{"formula": "SrRuAlO₆(11-20) surface", "sg": "P312", "case": "5.0 Å film", "xc": "HSEsol", "remark": "doubtful: this k-mesh is coarse for a metal", "E_vac − E_VBM [eV]": 7.05}